Calculated properties

MeOH adsorbed on α-cristobalite SiO2(101) with 4.9 single silanols per nm², not dissociated, surface concentration 0.61E14 cm-2 / RPBE-D3//r2SCAN+rVV10 (remark: the same calculation in r2SCAN+rVV10 missed its lab check) / E<sub>ad</sub> (negative values indicate attraction to the surface) -0.67 eV